DFT results

DFT-LDA gives Au2CdSiS3Te in Cm, monoclinic a heat of formation of -0.29 eV atom⁻¹.
PET-OMat-S+D3(BJ) (machine-learned potential) predicts that Be2HgZnTe4 in P3m1, trigonal has a heat of formation of -0.20 eV atom⁻¹.
SCAN predicts that CuCdInS3 in Cm, monoclinic (remark: doubtful: it includes the strain energy of another functional's geometry) has a heat of formation of -0.66 eV atom⁻¹.
r2SCAN+D4 predicts that RbZn2BO3Cl2 in R32, rhombohedral has a heat of formation of -2.06 eV atom⁻¹.
MACE-MPA-0 (machine-learned potential) gives MgCd3Hg2Te6 in P3m1, trigonal a heat of formation of -0.46 eV atom⁻¹.
DFT-LDA gives Hf2TaCN2 in I4/mmm, tetragonal (remark: doubtful: it includes the strain energy of another functional's geometry) a heat of formation of -1.65 eV atom⁻¹.
PET-OMat-S (machine-learned potential) predicts that LaAg2HgSi in I4mm, tetragonal has a heat of formation of -0.31 eV atom⁻¹.
r²SCAN predicts that Zr3Rh2AuAl3 in P-62m, hexagonal has a heat of formation of -0.84 eV atom⁻¹.
GGA-PBEsol predicts that Ga3AlAsSb3 in Cm, monoclinic has a heat of formation of -0.16 eV atom⁻¹.
LAK predicts that Ba2H3Cl in P-3m1, trigonal has a heat of formation of -1.28 eV atom⁻¹.
AM05 gives CaNbO3 in R-3c, rhombohedral a heat of formation of -2.87 eV atom⁻¹.
BEEF-vdW predicts that SrCoSi in P4/nmm, tetragonal has a heat of formation of -0.43 eV atom⁻¹.